DFT results

We ran rev-vdW-DF2 on the reaction CH3NH2* → CH3NH* + H* on Si-terminated ZrSi2(021) (axes c < a < b) (remark: not checked against measurements) and found that its ΔE_rxn (species adsorbed separately) is -1.11 eV.

When SiIN(CH3)2* → N(CH3)2* + SiI* on Si-terminated Mo3Si(110) is calculated with optB88-vdW//rev-vdW-DF2 (remark: not checked against measurements), the ΔE_rxn (species adsorbed separately) is 0.33 eV.

We ran HSE06-D3(BJ)//r2SCAN+rVV10 on the reaction O-H* + TiCl4 → O-TiCl3* + HCl on amorphous TiO2 with 4.1 OH per 100 Å² of surface (supercell area of 1.46 nm²) (remark: not checked against measurements; one patch of a glass that a learned potential made) and found that its ΔEr for forming the adsorbed products from the non-interacting reactants is -1.52 eV, its reaction energy from the separated reactants to the separated products is -1.06 eV and its desorption energy of the gaseous by-product is 0.46 eV.

When the reaction Ru(chd)(CO)* → Ru(chd)* + CO* on Ru/Si-terminated CsCl-type RuSi(110) (chd: 1,3-cyclohexadiene) is calculated with optB88-vdW//rev-vdW-DF2 (remark: this method puts whole depositions too far uphill), the ΔE_rxn (species adsorbed separately) is 0.14 eV.